DFT results

Compound; Symmetry; System; Method; Remark; Result
(001)-oriented CaTmIn₆ surface; P4/mmm; -; RPBE; -; E_ads(H) from RPBE 0.12 eV
PbSnTeSe; R3m; (11-20) surface; RPBE; relaxed again to a volume 14% larger than its try's; E_ads(H) from RPBE 1.05 eV
(301)-oriented Cu₈As surface; I4/mmm; -; RPBE; -; "E_ads(H) from RPBE -0.16 eV; E_ads(O) from RPBE 0.96 eV; hydrogen adsorption energy minus oxygen adsorption energy calculated with the RPBE functional -1.12 eV"
(112)-oriented LaNiIn₄ surface; Cmcm; -; RPBE; -; "E_ads(H) from RPBE -0.39 eV; RPBE adsorption energy of NH₂ -0.46 eV; RPBE-calculated ΔE_ads(H) − ΔE_ads(NH₂) 0.07 eV"